DFT results

monoclinic cadmium zinc mercury telluride (Cd2ZnHgTe4) (Cm, #8) was studied in DFT (PBEsol), where its directional harmonic mean hole mass ⟨1/mh*⟩⁻¹ equals 0.076 m_e, its arithmetic mean of the Voigt and Reuss shear moduli equals 15.93 GPa, its VRH-averaged elastic modulus E equals 42.58 GPa, its ω_max(Γ) of the simulation cell equals 174.0 cm-1, its CdHgTe2–CdZnTe2 mixing energy (Cm endmembers as reference) equals 4.771 meV atom⁻¹ and its Poisson's ratio νH in the Hill approximation equals 0.336.

Within PBE+D3(BJ), a 2D sheet of orthorhombic lead oxide (PbO) (Pmn2_1, #31) (1L) is found to have a directional harmonic mean hole mass ⟨1/mh*⟩⁻¹ of 0.599 m_e.

Within DFT (PBEsol), tetragonal Na6AsPSe8 (P-4, #81) is found to have a directional harmonic mean hole mass ⟨1/mh*⟩⁻¹ of 0.744 m_e, an arithmetic mean of the Voigt and Reuss shear moduli of 7.69 GPa, a VRH-averaged elastic modulus E of 20.74 GPa, an ω_max(Γ) of the simulation cell of 419.7 cm-1 and a Na3AsSe4–Na3PSe4 mixing energy (P-421c endmembers as reference) of 0.210 meV atom⁻¹.

rhombohedral gallium aluminum arsenide (GaAl4As5) (R3m, #160) was studied in DFT (PBE), where its directional harmonic mean hole mass ⟨1/mh*⟩⁻¹ equals 0.188 m_e, its arithmetic mean of the Voigt and Reuss shear moduli equals 40.03 GPa and its VRH-averaged elastic modulus E equals 99.92 GPa.

rhombohedral cadmium tin sulfide (CdSnS2) (R3m, #160) was studied in PBE+D3(BJ), where its directional harmonic mean hole mass ⟨1/mh*⟩⁻¹ equals 0.426 m_e.

Li9Bi2Sb (Immm) was studied in WC, where its directional harmonic mean hole mass ⟨1/mh*⟩⁻¹ equals 0.238 m_e.

In2SeS (R3m) was studied in DFT-LDA, where its directional harmonic mean hole mass ⟨1/mh*⟩⁻¹ equals 0.110 m_e.

A sheet of 3R-WS2 (R3m) (1 layer) was studied in DFT-LDA (remark: doubtful), where its directional harmonic mean hole mass ⟨1/mh*⟩⁻¹ equals 0.370 m_e.

monoclinic Zr2Se3S (P2_1, #4) was studied in GFN1-xTB (tight binding), where its directional harmonic mean hole mass ⟨1/mh*⟩⁻¹ equals 0.585 m_e, its arithmetic mean of the Voigt and Reuss shear moduli equals 27.00 GPa, its VRH-averaged elastic modulus E equals 68.81 GPa, its ω_max(Γ) of the simulation cell equals 246.8 cm-1 and its ZrS2–ZrSe2 mixing energy (P21/c endmembers as reference) equals -14.07 meV atom⁻¹.

Within PBE+D3(BJ), a 2D sheet of monoclinic SnPtS2Se2 (Pm, #6) (2 layers thick) is found to have a directional harmonic mean hole mass ⟨1/mh*⟩⁻¹ of 0.456 m_e.

A 2D sheet of trigonal magnesium cadmium chloride (MgCd2Cl6) (P-31m, #162) (3 layers thick) was studied in r²SCAN+D3(BJ) (remark: doubtful), where its directional harmonic mean hole mass ⟨1/mh*⟩⁻¹ equals 1.330 m_e.

A 2D sheet of hexagonal Ga2SeS (P6_3mc, #186) (2 layers thick) was studied in PBE+D3(BJ), where its directional harmonic mean hole mass ⟨1/mh*⟩⁻¹ equals 3.141 m_e.

A 2D sheet of rhombohedral BiSbTe3 (R3m, #160) (1L) was studied in PBE+D3(BJ), where its directional harmonic mean hole mass ⟨1/mh*⟩⁻¹ equals 0.368 m_e.

A sheet of beta-InSe (P63/mmc) (1 layer) was studied in PBE+D3(BJ), where its directional harmonic mean hole mass ⟨1/mh*⟩⁻¹ equals 4.444 m_e.

Within revPBE+D3(BJ), Mg4H2O5 (P-3m1) is found to have a directional harmonic mean hole mass ⟨1/mh*⟩⁻¹ of 1.108 m_e.

orthorhombic Sb2SSeI2 (Pmc2_1, #26) was studied in PBE+D3(BJ) (remark: doubtful), where its directional harmonic mean hole mass ⟨1/mh*⟩⁻¹ equals 0.744 m_e.

rhombohedral Ga5P4As (R3m, #160) was studied in DFT (PBE), where its directional harmonic mean hole mass ⟨1/mh*⟩⁻¹ equals 0.184 m_e.

A sheet of BiSbSeTe2 (P2/m) (3 layers) was studied in DFT (r2SCAN), where its directional harmonic mean hole mass ⟨1/mh*⟩⁻¹ equals 1.249 m_e.

Within RPBE+D3, triclinic SnGeSi2O8 (P1, #1) is found to have a directional harmonic mean hole mass ⟨1/mh*⟩⁻¹ of 3.193 m_e and a GeSiO4–SnSiO4 mixing energy (C2 endmembers as reference) of -5.492 meV atom⁻¹.

rhombohedral ScInAlGaO6 (R3, #146) was studied in DFT (PBEsol), where its directional harmonic mean hole mass ⟨1/mh*⟩⁻¹ equals 1.671 m_e and its In2AlGaO6–Sc2AlGaO6 mixing energy (R3 endmembers as reference) equals 6.824 meV atom⁻¹.

Within DFT (PBE), trigonal WSSe (P3m1, #156) is found to have a directional harmonic mean hole mass ⟨1/mh*⟩⁻¹ of 1.028 m_e.

Within r²SCAN+D3(BJ), a 2D sheet of 3R-MoS2 (R3m, #160) (2 layers thick) is found to have a directional harmonic mean hole mass ⟨1/mh*⟩⁻¹ of 1.028 m_e.

ScInAl2O6 (R3) was studied in DFT (PBEsol) (remark: doubtful), where its directional harmonic mean hole mass ⟨1/mh*⟩⁻¹ equals 2.224 m_e.

Within LDA (VWN)+U, NiClI (R3m) is found to have a directional harmonic mean hole mass ⟨1/mh*⟩⁻¹ of 0.523 m_e and a maximum local spin moment of 1.599 μ_B.